First-principles data

Pd<sub>3</sub>InSn<sub>2</sub> [Cmcm, #63]
functional: DFT (r2SCAN)
interband imaginary permittivity ε″ at 3 eV: 9.0
interband imaginary permittivity ε″ at 5 eV: 5.9

Ta<sub>3</sub>Pt<sub>5</sub> [P4/mmm, #123]
functional: DFT (r2SCAN)
interband imaginary permittivity ε″ at 3 eV: 23
interband imaginary permittivity ε″ at 5 eV: 14

YScAuIn [F-43m, #216]
functional: DFT (r2SCAN)
interband imaginary permittivity ε″ at 0.5 eV: 52
interband imaginary permittivity ε″ at 0.75 eV: 17
interband imaginary permittivity ε″ at 1 eV: 16
interband imaginary permittivity ε″ at 1.25 eV: 16
interband imaginary permittivity ε″ at 1.5 eV: 16
interband imaginary permittivity ε″ at 2 eV: 12

DyNiSi2 [Cmcm]
functional: DFT (r2SCAN)
interband imaginary permittivity ε″ at 3 eV: 14
interband imaginary permittivity ε″ at 5 eV: 9.4

Ni<sub>5</sub>Cu<sub>2</sub>Sb [I4/mmm, #139]
functional: DFT (r2SCAN)
interband imaginary permittivity ε″ at 0.5 eV: 72
interband imaginary permittivity ε″ at 0.75 eV: 69
interband imaginary permittivity ε″ at 1 eV: 47
interband imaginary permittivity ε″ at 1.25 eV: 39
interband imaginary permittivity ε″ at 1.5 eV: 31
interband imaginary permittivity ε″ at 2 eV: 19

NiPtGa<sub>2</sub> [C2/m, #12]
functional: DFT (r2SCAN)
interband imaginary permittivity ε″ at 3 eV: 10
interband imaginary permittivity ε″ at 5 eV: 10

CaAlAs [Cmcm]
functional: DFT (r2SCAN)
interband imaginary permittivity ε″ at 0.5 eV: 3.8
interband imaginary permittivity ε″ at 0.75 eV: 2.2
interband imaginary permittivity ε″ at 1 eV: 2.1
interband imaginary permittivity ε″ at 1.25 eV: 1.9
interband imaginary permittivity ε″ at 1.5 eV: 2.8
interband imaginary permittivity ε″ at 2 eV: 4.9

Zr3InCN [P-3m1]
functional: DFT (r2SCAN)
interband imaginary permittivity ε″ at 3 eV: 12
interband imaginary permittivity ε″ at 5 eV: 9.4